Relaxed structures from a DFT study of N on Si's site at the perfect screw dislocation in SiC (F-43m)

They can include metastable forms and reference structures, such as a clean host or a free molecule. Learned potentials proposed many of the starting structures, and made any amorphous part.

The defect in the dipole's cell (C288NSi287, net moment 1 μB), relaxed in r2SCAN:
576
Lattice="16.3671 -15.1168 1.5399 15.8743 15.1168 -1.5401 0 0 12.3218" pbc="T T T"
Si 23.154 7.862 -0.74
C 10.637 7.196 -0.57
C 21.363 7.26 -0.576
Si 10.64 5.31 -0.518
Si 12.42 7.833 -0.465
Si 19.551 10.421 -0.456
C 14.235 4.708 -0.379
C 19.579 4.76 -0.429
Si 16.009 5.357 -0.373
C 16 7.244 -0.408
Si 17.778 7.89 -0.435
C 12.415 9.717 -0.439
C 17.77 9.778 -0.396
Si 14.189 10.365 -0.366
Si 14.264 2.822 -0.267
C 14.168 12.25 -0.255
Si 15.931 12.908 -0.221
Si 17.896 0.343 -0.027
Si 31.332 0.303 0.024
C 15.872 14.794 -0.023
C 10.927 -0.393 0.053
Si 4.421 0.367 0.071
C 19.779 -2.804 0.306
Si 10.88 -2.282 0.3
C 4.373 2.248 0.3
Si 27.681 2.772 0.325
Si 21.554 -2.159 0.363
C 25.899 2.105 0.41
C 9.13 -2.994 0.527
Si 6.146 2.869 0.504
Si 9.096 -4.823 0.605
C 6.142 4.757 0.583
C 23.393 -5.346 0.657
Si 24.056 5.317 0.701
C 24.061 7.21 0.744
C 7.285 -5.37 0.846
Si 7.936 5.345 0.814
C 7.939 7.236 0.767
Si 25.175 -4.736 0.886
C 25.144 -2.812 0.936
C 22.269 4.718 0.947
Si 9.731 7.844 0.922
Si 22.259 2.827 1.014
Si 20.464 7.899 0.994
C 20.461 9.791 1.038
Si 5.423 -2.139 1.147
C 8.273 -0.463 1.125
C 9.806 2.145 1.077
C 11.551 4.687 1.066
Si 13.33 5.328 1.134
Si 18.683 5.381 1.119
C 13.32 7.215 1.093
C 18.679 7.267 1.089
Si 15.099 7.861 1.131
Si 11.512 10.353 1.083
C 3.65 -2.803 1.203
Si 26.934 -2.246 1.204
C 20.486 2.248 1.218
Si 11.576 2.797 1.18
C 16.908 4.736 1.178
C 15.089 9.746 1.165
Si 16.864 10.396 1.169
C 15.168 2.193 1.311
Si 16.933 2.85 1.288
C 16.836 12.282 1.282
C 26.81 -0.379 1.469
Si 9.95 0.266 1.465
Si 15.235 0.308 1.519
Si 20.561 0.383 1.469
C 13.482 -0.351 1.562
C 5.319 -0.258 1.578
C 18.813 -0.287 1.562
Si 1.747 0.337 1.552
Si 28.623 0.272 1.552
C 15.406 -12.925 1.753
Si 17.172 -12.269 1.774
C 17.1 -2.828 1.772
Si 13.524 -2.238 1.751
Si 18.872 -2.169 1.787
C 28.587 2.156 1.815
Si 3.473 2.875 1.842
C 17.152 -10.381 1.88
Si 13.57 -9.799 1.919
Si 18.928 -9.734 1.941
Si 15.346 -7.258 1.921
C 15.341 -5.37 1.884
Si 17.118 -4.716 1.882
C 11.759 -2.892 1.855
C 11.786 -10.451 1.985
C 13.565 -7.91 1.957
C 18.923 -7.846 1.967
C 20.7 -5.318 2.012
Si 11.765 -4.778 1.96
C 22.471 -2.805 2.023
Si 8.183 -2.253 2.013
Si 9.98 -7.299 2.124
Si 20.705 -7.208 2.062
C 9.985 -5.417 2.124
Si 22.486 -4.701 2.133
Si 6.999 0.444 2.108
C 7.053 2.309 2.097
Si 24.953 2.712 2.096
C 24.943 4.63 2.17
Si 23.156 7.864 2.336
Si 6.378 -4.702 2.447
C 8.857 4.701 2.427
C 26.094 -5.385 2.452
C 6.387 -2.799 2.541
Si 24.216 -2.205 2.466
Si 8.859 2.807 2.494
Si 21.365 5.368 2.508
C 10.633 7.215 2.505
C 21.365 7.257 2.496
C 23.129 2.031 2.561
Si 10.642 5.322 2.559
Si 12.418 7.842 2.612
Si 17.776 7.887 2.644
C 12.409 9.728 2.637
Si 19.549 10.415 2.622
C 27.863 -2.882 2.728
C 14.231 4.703 2.701
C 19.582 4.754 2.651
Si 16.007 5.354 2.708
C 15.998 7.241 2.672
C 17.768 9.774 2.683
Si 14.186 10.371 2.712
Si 2.727 -2.178 2.808
Si 29.629 -2.236 2.839
N 23.004 0.474 2.825
C 12.483 2.16 2.784
C 17.834 2.225 2.849
Si 14.257 2.815 2.813
Si 19.596 2.873 2.764
C 14.161 12.257 2.822
Si 15.927 12.911 2.858
C 29.573 -0.352 3.037
C 24.113 -0.306 2.961
C 21.608 -0.163 3.029
Si 12.539 0.278 3.049
C 10.735 -0.378 3.137
C 2.629 -0.295 3.058
C 16.145 -0.32 3.084
Si 17.896 0.341 3.051
Si 25.929 0.292 3.135
Si 31.331 0.305 3.083
Si 4.364 0.358 3.142
C 15.862 14.796 3.055
C 18.073 -12.893 3.292
Si 14.491 -12.307 3.325
C 14.427 -2.867 3.306
Si 16.193 -2.207 3.276
C 14.472 -10.416 3.435
Si 16.251 -9.763 3.429
C 18.026 -5.326 3.449
Si 14.441 -4.754 3.416
C 19.804 -2.762 3.391
Si 10.837 -2.255 3.379
C 4.371 2.249 3.38
Si 27.68 2.785 3.422
C 19.827 -10.357 3.489
C 16.246 -7.872 3.462
Si 12.663 -7.297 3.515
Si 18.028 -7.222 3.49
C 12.665 -5.409 3.485
Si 19.812 -4.676 3.51
Si 21.599 -2.118 3.465
C 25.9 2.147 3.542
Si 10.876 -9.841 3.573
Si 21.607 -9.723 3.627
C 10.877 -7.95 3.619
C 21.607 -7.839 3.635
C 9.048 -2.825 3.602
Si 6.135 2.924 3.595
C 23.4 -5.345 3.736
Si 9.065 -4.751 3.681
C 6.138 4.786 3.67
Si 23.399 -7.235 3.791
Si 24.055 5.314 3.781
C 7.941 7.24 3.848
C 24.061 7.21 3.818
C 7.28 -5.356 3.924
Si 7.94 5.351 3.895
Si 25.198 -4.754 3.955
C 25.203 -2.887 3.995
C 22.27 4.713 4.002
Si 9.73 7.849 4.008
Si 22.26 2.822 4.124
C 11.545 4.677 4.144
Si 20.46 7.895 4.069
C 20.454 9.783 4.117
Si 5.424 -2.161 4.224
C 9.787 2.117 4.178
Si 13.327 5.325 4.213
Si 18.683 5.379 4.198
C 13.318 7.213 4.169
C 18.677 7.264 4.167
Si 15.098 7.861 4.21
C 15.088 9.748 4.243
Si 11.51 10.354 4.168
Si 16.865 10.398 4.247
C 3.65 -2.813 4.281
Si 26.972 -2.251 4.27
C 20.487 2.245 4.316
Si 11.566 2.783 4.266
C 16.908 4.735 4.258
C 15.167 2.193 4.388
Si 16.932 2.849 4.367
C 16.839 12.285 4.359
C 26.963 -0.377 4.53
C 13.479 -0.355 4.608
C 5.26 -0.293 4.635
C 18.81 -0.282 4.613
Si 1.746 0.337 4.64
Si 15.231 0.306 4.577
Si 28.691 0.277 4.618
Si 6.98 0.416 4.624
Si 20.576 0.378 4.564
Si 9.904 0.241 4.723
C 15.402 -12.925 4.828
Si 13.519 -2.241 4.818
Si 17.171 -12.27 4.852
C 11.754 -2.898 4.911
C 17.099 -2.827 4.852
Si 18.869 -2.165 4.87
C 28.606 2.161 4.895
Si 3.471 2.874 4.924
C 17.152 -10.382 4.959
Si 13.57 -9.796 5.001
Si 18.928 -9.735 5.021
C 13.565 -7.907 5.04
C 18.925 -7.847 5.046
Si 15.345 -7.257 5.002
C 15.34 -5.369 4.966
Si 11.763 -4.783 5.028
Si 17.118 -4.716 4.965
C 11.787 -10.443 5.072
Si 20.708 -7.21 5.141
C 20.706 -5.319 5.092
C 22.503 -2.806 5.109
Si 9.979 -7.301 5.187
C 9.982 -5.418 5.172
Si 22.496 -4.698 5.215
C 7.042 2.24 5.155
Si 24.95 2.79 5.208
Si 8.176 -2.304 5.269
C 24.966 4.688 5.258
Si 23.155 7.862 5.415
C 26.092 -5.378 5.547
Si 6.368 -4.716 5.534
Si 24.302 -2.243 5.486
C 8.848 4.693 5.505
C 6.368 -2.826 5.642
C 8.266 -0.473 5.608
C 24.432 -0.45 5.552
C 23.155 2.248 5.64
Si 8.839 2.799 5.572
Si 10.64 5.312 5.637
Si 21.362 5.38 5.578
C 10.636 7.198 5.581
C 21.363 7.262 5.568
C 19.581 4.756 5.73
Si 12.418 7.836 5.691
Si 17.778 7.89 5.723
C 12.414 9.721 5.715
Si 19.551 10.422 5.701
C 27.862 -2.881 5.818
Si 19.593 2.874 5.848
C 14.235 4.708 5.78
Si 16.009 5.357 5.787
C 15.999 7.244 5.751
C 17.769 9.778 5.763
Si 14.188 10.368 5.791
Si 2.732 -2.172 5.886
Si 29.628 -2.235 5.924
C 12.501 2.164 5.865
C 17.829 2.225 5.931
Si 14.265 2.822 5.892
C 14.169 12.253 5.9
Si 15.932 12.91 5.936
C 29.577 -0.351 6.132
C 2.658 -0.288 6.141
C 21.38 -0.295 6.141
Si 26.025 0.249 6.113
Si 12.623 0.279 6.126
Si 17.884 0.341 6.121
C 15.874 14.796 6.13
C 10.928 -0.393 6.212
C 16.126 -0.319 6.158
Si 31.332 0.305 6.172
Si 4.421 0.367 6.23
Si 23.076 0.449 6.244
C 18.071 -12.892 6.372
Si 14.499 -12.3 6.406
C 14.416 -2.861 6.385
Si 16.184 -2.205 6.353
C 14.477 -10.413 6.514
Si 16.253 -9.763 6.509
C 16.246 -7.875 6.541
C 18.018 -5.34 6.529
Si 14.437 -4.749 6.496
C 19.776 -2.808 6.473
Si 10.88 -2.283 6.459
Si 21.552 -2.156 6.529
C 4.372 2.247 6.459
Si 27.686 2.786 6.497
C 19.826 -10.357 6.57
Si 12.665 -7.284 6.596
Si 18.024 -7.228 6.57
C 12.66 -5.396 6.566
Si 19.798 -4.695 6.59
C 25.911 2.13 6.604
Si 10.883 -9.809 6.657
Si 21.605 -9.718 6.717
C 10.88 -7.917 6.701
C 21.607 -7.836 6.719
C 9.13 -2.994 6.686
Si 6.146 2.868 6.665
C 6.141 4.754 6.743
C 23.402 -5.345 6.822
Si 9.096 -4.823 6.764
Si 23.4 -7.235 6.875
Si 24.063 5.349 6.865
C 7.94 7.228 6.928
C 24.066 7.234 6.905
C 7.286 -5.369 7.002
Si 7.935 5.34 6.974
Si 25.193 -4.747 7.061
C 25.188 -2.858 7.129
C 22.258 4.792 7.095
Si 9.736 7.825 7.083
Si 20.464 7.903 7.148
C 9.806 2.144 7.237
Si 22.259 2.936 7.187
C 11.55 4.687 7.225
C 18.68 7.269 7.247
C 20.461 9.794 7.194
Si 11.517 10.34 7.246
Si 5.422 -2.139 7.306
C 8.274 -0.463 7.285
Si 11.576 2.797 7.339
C 16.909 4.736 7.338
Si 13.329 5.329 7.293
Si 18.684 5.383 7.278
C 13.319 7.216 7.252
Si 15.098 7.862 7.291
C 15.087 9.748 7.325
Si 16.863 10.397 7.329
C 3.65 -2.802 7.362
Si 26.963 -2.254 7.366
C 20.497 2.251 7.393
C 16.834 12.283 7.443
C 15.167 2.194 7.472
Si 16.932 2.85 7.45
C 26.91 -0.374 7.639
Si 9.951 0.266 7.625
Si 20.493 0.358 7.634
C 13.482 -0.35 7.722
C 5.317 -0.259 7.738
C 18.757 -0.292 7.708
Si 1.748 0.337 7.709
Si 15.235 0.308 7.677
Si 28.676 0.278 7.713
C 15.407 -12.924 7.909
Si 17.173 -12.269 7.933
C 17.087 -2.833 7.93
Si 13.524 -2.236 7.911
Si 18.853 -2.176 7.947
C 17.153 -10.381 8.04
C 15.338 -5.37 8.044
Si 17.113 -4.72 8.042
C 11.759 -2.888 8.015
C 28.609 2.163 7.975
Si 3.473 2.873 8.002
C 11.794 -10.438 8.149
Si 13.575 -9.794 8.08
Si 18.928 -9.735 8.101
C 13.567 -7.905 8.118
C 18.925 -7.847 8.127
Si 15.346 -7.258 8.081
Si 11.767 -4.773 8.121
Si 20.708 -7.207 8.223
C 20.706 -5.317 8.174
C 22.508 -2.789 8.199
Si 8.184 -2.252 8.172
Si 9.986 -7.286 8.286
C 9.988 -5.407 8.285
Si 22.499 -4.693 8.298
Si 6.998 0.443 8.268
C 7.052 2.307 8.258
Si 24.987 2.818 8.274
C 24.982 4.706 8.333
Si 23.157 7.881 8.498
C 26.108 -5.42 8.618
Si 6.379 -4.699 8.606
C 8.857 4.697 8.589
C 6.387 -2.797 8.7
Si 24.316 -2.256 8.686
Si 23.093 0.483 8.658
C 23.183 2.345 8.692
Si 8.858 2.804 8.655
Si 10.643 5.316 8.722
Si 21.359 5.406 8.671
C 10.635 7.203 8.671
C 21.362 7.284 8.659
C 19.582 4.764 8.812
C 15.998 7.241 8.832
Si 12.418 7.837 8.776
Si 17.778 7.888 8.805
C 12.41 9.722 8.803
C 17.768 9.775 8.843
Si 19.55 10.415 8.783
C 27.881 -2.895 8.892
C 12.483 2.161 8.945
Si 19.597 2.88 8.924
C 14.231 4.704 8.861
Si 16.007 5.355 8.868
Si 14.186 10.369 8.876
Si 2.726 -2.179 8.969
Si 29.641 -2.237 9.001
C 17.833 2.227 9.012
Si 14.257 2.815 8.974
C 14.162 12.255 8.989
Si 15.927 12.91 9.023
C 29.605 -0.352 9.201
C 2.627 -0.295 9.219
C 16.136 -0.32 9.249
C 21.435 -0.252 9.208
Si 12.542 0.28 9.211
Si 17.882 0.342 9.216
Si 31.349 0.306 9.246
C 15.866 14.796 9.224
C 10.738 -0.375 9.298
Si 26.093 0.266 9.272
Si 4.363 0.357 9.303
Si 16.188 -2.207 9.437
C 18.074 -12.893 9.451
Si 14.504 -12.3 9.486
C 14.425 -2.865 9.467
C 19.774 -2.798 9.548
Si 10.839 -2.252 9.54
C 24.414 -0.476 9.522
C 4.37 2.248 9.541
C 14.479 -10.411 9.595
C 19.826 -10.359 9.649
Si 16.255 -9.762 9.59
C 16.246 -7.874 9.622
C 12.669 -5.399 9.646
C 18.017 -5.337 9.609
Si 14.442 -4.75 9.577
Si 21.547 -2.136 9.602
Si 27.704 2.796 9.578
Si 10.897 -9.803 9.734
Si 12.672 -7.283 9.676
Si 18.025 -7.227 9.65
Si 19.797 -4.691 9.668
C 25.935 2.145 9.683
Si 21.605 -9.727 9.788
C 10.892 -7.922 9.781
C 21.605 -7.846 9.796
Si 9.068 -4.743 9.842
C 9.049 -2.82 9.763
Si 6.135 2.922 9.756
C 6.136 4.783 9.831
C 23.402 -5.363 9.9
Si 24.059 5.348 9.94
Si 23.397 -7.247 9.952
C 7.94 7.232 10.011
C 24.064 7.233 9.981
C 7.282 -5.344 10.086
Si 25.215 -4.82 10.129
Si 7.939 5.346 10.057
C 25.247 -2.993 10.189
Si 22.268 2.908 10.246
C 22.258 4.779 10.177
Si 9.734 7.831 10.181
Si 20.461 7.899 10.238
C 9.786 2.117 10.34
C 11.545 4.676 10.309
C 13.319 7.211 10.333
C 18.677 7.268 10.33
C 20.455 9.785 10.283
Si 11.511 10.341 10.339
C 3.65 -2.814 10.442
Si 26.996 -2.283 10.441
Si 5.424 -2.161 10.385
Si 11.566 2.782 10.429
C 16.908 4.736 10.419
Si 13.327 5.323 10.376
Si 18.683 5.384 10.359
Si 15.098 7.86 10.372
C 15.089 9.747 10.406
Si 16.865 10.397 10.41
C 20.501 2.26 10.468
Si 16.931 2.85 10.529
C 16.839 12.284 10.523
C 15.167 2.194 10.55
C 27.04 -0.398 10.703
Si 15.233 0.307 10.744
Si 20.553 0.379 10.706
C 13.482 -0.353 10.774
C 5.259 -0.293 10.796
C 18.797 -0.283 10.793
Si 1.747 0.337 10.805
Si 28.735 0.274 10.792
Si 6.98 0.416 10.785
Si 9.905 0.241 10.884
C 15.412 -12.923 10.989
Si 17.176 -12.269 11.013
C 17.093 -2.828 11.013
Si 13.521 -2.239 10.981
Si 18.862 -2.17 11.028
C 17.154 -10.382 11.121
C 15.34 -5.367 11.127
Si 17.116 -4.717 11.124
C 11.756 -2.894 11.074
C 28.621 2.159 11.054
Si 3.472 2.874 11.087
C 11.801 -10.432 11.231
Si 13.579 -9.789 11.162
Si 18.929 -9.736 11.182
C 13.57 -7.902 11.201
C 18.923 -7.85 11.207
Si 15.348 -7.255 11.163
Si 11.766 -4.777 11.189
C 24.386 -0.48 11.177
Si 9.985 -7.288 11.348
Si 20.704 -7.216 11.301
C 9.985 -5.408 11.334
C 20.698 -5.329 11.25
C 22.482 -2.823 11.256
C 7.042 2.24 11.317
Si 24.975 2.805 11.33
Si 22.485 -4.712 11.368
Si 8.176 -2.303 11.431
C 24.971 4.693 11.408
Si 24.288 -2.298 11.588
C 26.098 -5.407 11.725
Si 6.369 -4.713 11.698
C 23.172 2.267 11.731
Si 8.839 2.798 11.734
C 8.848 4.692 11.668
C 6.369 -2.825 11.805
C 8.266 -0.472 11.771
Si 21.362 5.376 11.755
C 27.862 -2.895 11.997
Si 2.732 -2.173 12.05
C 12.501 2.164 12.027
Si 19.593 2.88 11.996
Si 29.627 -2.241 12.096
Si 23.137 0.45 12.085
C 17.832 2.226 12.091
Si 25.989 0.231 12.184
C 29.58 -0.356 12.315
C 2.659 -0.288 12.305
C 16.135 -0.318 12.331
C 21.445 -0.278 12.312
Si 12.623 0.279 12.29
C 18.072 -12.892 12.535
C 14.419 -2.86 12.548
Si 16.188 -2.204 12.518
Si 14.509 -12.299 12.567
C 14.481 -10.412 12.676
C 19.826 -10.357 12.732
Si 16.255 -9.762 12.671
C 16.247 -7.874 12.703
Si 18.025 -7.227 12.731
C 12.661 -5.395 12.728
C 18.018 -5.338 12.689
Si 14.439 -4.748 12.658
Si 19.797 -4.695 12.747
Si 10.888 -9.806 12.812
Si 12.667 -7.282 12.757
Si 21.605 -9.719 12.879
C 10.882 -7.915 12.86
C 21.605 -7.837 12.881
Si 23.398 -7.237 13.034
